Within HSE06 on r2SCAN geometries, a Ga atom (bonded to 4 O; 3.87 Å from the defect) at an O vacancy holding one H (charge +1; as H on metal; the missing O was bonded to 1 In, 1 Ga and 1 Zn; nearest metals Zn at 1.9 Å, In at 2.1 Å, Ga at 2.7 Å, Zn at 3.4 Å and Zn at 3.4 Å) in low-density amorphous InGaZnO4 (5.53 g/cm³) (remark: such values missed their lab check; a learned potential made the glass; includes a lasting rearrangement of the glass) is found to have a nuclear quadrupole coupling constant C_Q of ⁷¹Ga of 17.3 MHz.